Computed values

Crystal & Symmetry & System & Functional & Remark & Isotropic ¹⁷⁷Hf hyperfine coupling a [MHz] & Axial ¹⁷⁷Hf hyperfine coupling b (A∥ = a + 2b) [MHz] \\
\hline
monoclinic HfO2 & P21/c & Mg on Hf's site next to W on Hf's site, charge -1, spin 1/2, about C1 symmetry, nucleus: Hf with 7 O at 2.04 to 2.23 Å, 3.42 Å from the atom with the most spin & DD-PBE0 on HSE06 geometries & hardly checked against measurements for such a metal; the isotropic part lacks core polarization & 22.8 & 0.84 \\